Simulation summary

DFT (PBEsol) predicts that the band of the Si-O stretch of OH bonded to Hf and Si (one mode per cell) at the reacting site after the step Hf-O-H* + GaMe3 → Hf-O-GaMe2* + CH4 (earlier: HfCl4 binds at O-H and loses Cl as HCl, then H2O replaces the grafted group's Cl with OH, releasing HCl (three times)) on (101)-oriented alpha-cristobalite SiO₂ with 4.9 Q3 Si-OH surface sites per nm² (1.6 nm² cell) (remark: such values missed their lab check in r2SCAN+rVV10; the product may have lower forms) has a harmonic wavenumber of 827 cm-1.